First-principles data

compound & symmetry & functional & result \\
\hline
V$_4$ZnSnC$_2$ & P$\bar{6}$m2 & r2SCAN meta-GGA & nearest neighbours (V–C) 2.02 Å; nearest neighbours (V–Zn) 2.74 Å; nearest neighbours (V–Sn) 2.86 Å \\
AgNpTiO6 & P-31c & r2SCAN meta-GGA & field gradient Vzz (Ag) 0.65 ×10²¹ V/m²; field gradient's asymmetry (Ag) 0.00; field gradient Vzz (Ti) 1.19 ×10²¹ V/m²; field gradient's asymmetry (Ti) 0.00; quadrupole coupling size (Ti) 7.11 MHz; highest NQR line (Ti) 1.52 MHz \\
CuFeAlO$_4$ & P4$_1$22 & r2SCAN+U & energy of formation -1.98 eV per atom \\
Ti$_9$W$_4$Co & P6$_3$/mmc & r2SCAN meta-GGA & interband ε2 (3 eV) 18; interband ε2 (5 eV) 9.8 \\
La$_2$NiRh$_3$Sb$_4$ & P$\bar{4}$m2 & r2SCAN meta-GGA & colour CIELAB (L*) 71; colour CIELAB (a*) 0.00; colour CIELAB (b*) 5; colour CIELAB (C*) 5 \\
Pd8In2Ga & Immm & r2SCAN meta-GGA & unscreened plasma energy of free electrons 4.99 eV; least unscreened plasma energy over polarisations 4.39 eV; plasmonic quality −ε1/ε2 at 633 nm 0.54; sunlight absorbed by an opaque piece 34 %; daylight through a 10 nm film 29 %; width of hyperbolic range 0.00 eV \\
Cs2LiYAt6 & Fm-3m & r2SCAN+rVV10 & field gradient Vzz (Cs) 0.00 ×10²¹ V/m²; field gradient Vzz (Li) 0.00 ×10²¹ V/m²; field gradient Vzz (Y) 0.00 ×10²¹ V/m²; field gradient Vzz (At) 37.3 ×10²¹ V/m²; field gradient's asymmetry (At) 0.00 \\
Cu$_3$OF$_5$ & P1 & r2SCAN meta-GGA & net moment 0.11 μB per atom \\